We ran PBEsol on HSE06 geometries on a pair made of S at the O position and In at the Hf position in monoclinic hafnium oxide (charge 0, spin 1/2, on the O site with 3 Hf at a mean 2.08 Å, about C1 symmetry, nucleus: In with 5 O at 2.07 to 2.38 Å and 1 S at 2.36 Å, part of the defect, 2.36 Å from the atom with the most spin) (remark: this charge is never the stable one) and found that its quadrupolar coupling constant CQ of ¹¹⁵In is -247 MHz and its Voronoi atomic spin population ρ is 0.012 electrons.
When Li at an interstitial site in tetragonal barium titanate is calculated with DD-RSH-CAM (remark: the perfect host is probably unstable at 0 K; a lower state may be missing; this method missed its lab check on levels), the 300 K emission peak width (FWHM) for capture of a VBM hole by the 0 charge state is 0.64 eV.
We ran optB88-vdW//rev-vdW-DF2 on CH3OH* → CH3O* + H* on EtCp-precovered Ir(111) (1.9 EtCp/nm²) (cell cross-section 1.61 nm^2) (remark: not checked against measurements) and found that its energy of reaction with all species adsorbed separately is 0.19 eV.
When an ordered monolayer of the phosphonic acid C18H39O3P (R-PO(OH)2 → RPO3H* + ½ H2, R = octadecyl) on pristine TiN(100) (4.48 molecules/nm², 2 per cell) is calculated with rev-vdW-DF2 (remark: this kind of calculation missed its lab check), the film thickness from the topmost atom of the uncoated substrate to the topmost atom of the monolayer, ignoring hydrogen is 21.0 Å.
When an ordered monolayer of the thiol C12H23F3S (R-SH → RS* + ½ H2, R = 12,12,12-trifluorododecyl) on pristine NiAl(110) (4.33 molecules/nm², 1 per cell) is calculated with rev-vdW-DF2 (remark: this kind of calculation missed its lab check), the film thickness from the topmost atom of the uncoated substrate to the topmost atom of the monolayer, ignoring hydrogen is 14.9 Å.
When a Hf atom (bonded to 6 O at 2.05 to 2.30 Å; 2.1 Å from the defect's centre; 4.1 Å into the monoclinic HfO2 from the interface) at an O vacancy (charge 0; 5.9 Å into the monoclinic HfO2 from the interface) in a stack of m-HfO2(001) on a-SiO2 is calculated with r2SCAN ΔSCF on HSE06 geometries (remark: atoms' shifts narrowly missed their lab check; one small model of the interface; the frozen core made Hf's shifts 21% too large in test molecules), the Hf 4f CLS vs. the same atom with the defect absent is -0.77 eV.
We ran HISS on F-doped amorphous In-Ga-O (one F_O, In:Ga = 1:5) (site: O, original bonds: O–Ga 1.84 Å, O–Ga 1.87 Å, O–In 2.09 Å) (remark: a learned potential made the glass; not checked against measurements; one site in one model; includes a lasting rearrangement of the glass) and found that its Fermi level, counted upwards from the conduction band minimum, at which the ion takes two electrons and parts into a neutral O vacancy and a distant ion (charge +1) is 0.37 eV.
When Pt at the Ti position in rutile titanium dioxide (charge -1, spin 1/2, about D2h symmetry, nucleus: Ti with 6 O at 1.88 to 1.99 Å, 3.58 Å from the atom with the most spin, mean of 4 alike) is calculated with PBEsol on HSE06 geometries (remark: hardly checked against measurements for such a metal; the orbital term is left out, and may be large), the axial component of the ⁴⁷Ti hyperfine tensor, (A∥ − a_iso)/2 is 1.72 MHz.
When a pair made of Sc at the Mg position and Al at the Mg position in MgO (magnesium oxide) (charge +1, spin 1/2, about C2v symmetry, nucleus: O with 6 Mg at 2.07 to 2.11 Å, 4.73 Å from the atom with the most spin, mean of 2 alike) is calculated with r2SCAN on HSE06 geometries (remark: in a test radical the isotropic part was over 25% off the all-electron value), the a_iso(¹⁷O) is -10.0 MHz and the anisotropic part b of the ¹⁷O hyperfine interaction (A∥ = a_iso + 2b) is -0.18 MHz.
We ran rev-vdW-DF2 on the reaction CH3OH* → CH3* + OH* on Mo(110) precovered with 2.7 CH2CHCH2 per nm² (1.12 nm² cell) (remark: this method missed its lab check on clean surfaces' barriers; only an estimate, as no saddle converged) and found that its barrier height from the adsorbed reactant to the transition state is 0.90 eV, its reverse activation barrier from the separately adsorbed products is 2.63 eV and its transition-state energy relative to that on the clean surface, both referenced to the gas phase is 0.07 eV.
We ran RPBE ΔSCF on r2SCAN+rVV10 geometries on a Cl atom (bonded to 3 Rh of the surface; one of 2 alike) of the adsorbed product of the step WCl4* → WCl3* + Cl* (earlier: WCl5 dissociates at its bond to Cl) on clean Rh(111) (1.01 nm⁻² coverage) (remark: its lab check passed, but had no case like this; the product may have lower forms) and found that its BE(Cl 2p3/2) relative to the Fermi edge with single-line experimental calibration is 198.61 eV.
When the vapor-phase conversion of ScCl3 and BBr3 into ScBrCl2 and BBr2Cl by exchange of ligands is calculated with ωB97M-V//ωB97X-D3(BJ) (remark: not checked against measurements), the enthalpy of reaction at 298 K is -12.1 kJ/mol, the reaction Gibbs free energy (T = 100 °C, p = 1 bar) is -18.2 kJ/mol, the reaction Gibbs free energy (T = 200 °C, p = 1 bar) is -19.8 kJ/mol, the reaction Gibbs free energy (T = 300 °C, p = 1 bar) is -21.4 kJ/mol and the reaction Gibbs free energy (T = 400 °C, p = 1 bar) is -22.9 kJ/mol.